First-principles data

GGA-PBEsol gives the Cl adatom on the (110) surface of ruthenium aluminide [Pm3̄m] ((5 4 1̄) vicinal slab (unreconstructed, steps ∥ [11̄1], terrace width 10.9 Å), mid-terrace Cl, one Cl per 10.3 Å step length, bonds: 2×Ru (terrace), 1×Al (terrace)) (remark: converged only to about 0.04 eV) a ΔWF from the clean surface, lower of its 2 distinct values of -0.01 eV and a change in the work function from the clean surface's, the higher of its 2 distinct values of 0.00 eV.

GGA-PBEsol gives the solute Pt on the (111) surface of Cu [Fm-3m] (unreconstructed, with the A step (close-packed, with a square microfacet), on the vicinal (557) surface with terraces 12.4 Å wide, one Pt per 7.6 Å of step, with Pt attached to the step as an adatom) (remark: converged only to about 0.04 eV) a change in work function (Φ − Φ_clean) of 0.11 eV.